Simulation summary

- H-covered Si(001)-2×1, neutral Te atom on Si's site, 2.36 nm² cell: r2SCAN+rVV10 (remark: includes a rearrangement of the surface) mean length of the Te atom's bonds to the host (in the third atomic layer (under a dimer row)) 2.57 Å